crystal & space group & case & functional & remark & isotropic ⁶⁹Ga hyperfine coupling a [MHz] & axial ⁶⁹Ga hyperfine coupling b (A∥ = a + 2b) [MHz] \\
\hline
zinc-blende GaAs & F-43m & C on As's site next to a vacancy of As, charge -1, spin 1/2, about C1 symmetry, nucleus: Ga with 3 As at 2.48 to 2.49 Å, with the most spin & DD-PBE0 on HSE06 geometries & this charge is never the stable one; the isotropic part lacks core polarization & 1821 & 62.3 \\